r2SCAN-D4//PBE0-D3(BJ) gives the gas-phase reaction Ba(OtBu)2 → Ba(OtBu) + OtBu (remark: not checked against measurements) a bond dissociation enthalpy at 298 K of 377.3 kJ/mol.

PBE0-D3(BJ) gives the gas-phase reaction V(NtBu)Cl3 → V(NtBu)Cl2 + Cl a bond dissociation enthalpy at 298 K of 333.8 kJ/mol and a reaction entropy at 298 K and 1 bar of 158 J/(mol K).

PBE0-D3(BJ) predicts that the gas-phase reaction RhCp(CO)(SMe2) → RhCp(SMe2) + CO (remark: not checked against measurements; a ground state's spin is unsure) has a bond dissociation enthalpy at 298 K of 241.4 kJ/mol and a reaction entropy at 298 K and 1 bar of 182 J/(mol K).

r2SCAN-D4//PBE0-D3(BJ) gives the gas-phase reaction WCl2(NH2)4 → WCl(NH2)4 + Cl a bond dissociation enthalpy at 298 K of 264.0 kJ/mol.

r2SCAN-D4//PBE0-D3(BJ) predicts that the gas-phase reaction ScCl2(OMe) → ScCl2 + OMe (remark: not checked against measurements) has a bond dissociation enthalpy at 298 K of 471.4 kJ/mol.

r2SCAN-D4//PBE0-D3(BJ) gives the gas-phase reaction Pt(C5Me5)Me3 → PtMe3 + C5Me5 (remark: not checked against measurements) a bond dissociation enthalpy at 298 K of 278.0 kJ/mol.

r2SCAN-D4//PBE0-D3(BJ) gives the gas-phase reaction Y(vinyl)Cl2 → YCl2 + vinyl (remark: not checked against measurements) a bond dissociation enthalpy at 298 K of 323.7 kJ/mol.

PBE0-D3(BJ) predicts that the gas-phase reaction Si(NEt2)4 → Si(NEt2)3 + NEt2 (remark: not checked against measurements) has a bond dissociation enthalpy at 298 K of 383.6 kJ/mol and a reaction entropy at 298 K and 1 bar of 254 J/(mol K).

PBE0-D3(BJ) predicts that the gas-phase reaction TiPhCl3 → TiCl3 + Ph (remark: not checked against measurements) has a bond dissociation enthalpy at 298 K of 248.7 kJ/mol and a reaction entropy at 298 K and 1 bar of 170 J/(mol K).

r2SCAN-D4//PBE0-D3(BJ) gives the gas-phase reaction TaCl4(OH) → TaCl3(OH) + Cl a bond dissociation enthalpy at 298 K of 383.7 kJ/mol.

ωB97M-V//PBE0-D3(BJ) predicts that the gas-phase reaction Se(OtBu)2 → Se(OtBu) + OtBu (remark: not checked against measurements) has a bond dissociation enthalpy at 298 K of 242.9 kJ/mol, a Gibbs energy of reaction at 298 K and 1 bar of 183 kJ/mol, a Gibbs energy of reaction at 500 K and 1 bar of 141 kJ/mol and a Gibbs energy of reaction at 700 K and 1 bar of 98 kJ/mol.

PBE0-D3(BJ) predicts that the gas-phase reaction SnCl2(NH2Me) → SnCl2 + MeNH2 (remark: not checked against measurements) has a bond dissociation enthalpy at 298 K of 104.9 kJ/mol and a reaction entropy at 298 K and 1 bar of 150 J/(mol K).

ωB97M(2)//PBE0-D3(BJ) gives the gas-phase reaction TaCl4(OtBu) → TaCl4 + OtBu (remark: not checked against measurements) a bond dissociation enthalpy at 298 K of 417.3 kJ/mol.

CCSD(T)//PBE0-D3(BJ) predicts that the gas-phase reaction SiH2Et2 → SiH2Et + Et has a bond dissociation enthalpy at 298 K of 357.5 kJ/mol.

CCSD(T)//PBE0-D3(BJ) gives the gas-phase reaction CF2 → CF + F a bond dissociation enthalpy at 298 K of 511.8 kJ/mol.

ωB97M-V//PBE0-D3(BJ) predicts that the gas-phase reaction Ru(CO)4(PH3) → Ru(CO)3(PH3) + CO (remark: this method missed its lab check) has a bond dissociation enthalpy at 298 K of 129.7 kJ/mol, a Gibbs energy of reaction at 298 K and 1 bar of 85 kJ/mol, a Gibbs energy of reaction at 500 K and 1 bar of 53 kJ/mol and a Gibbs energy of reaction at 700 K and 1 bar of 21 kJ/mol.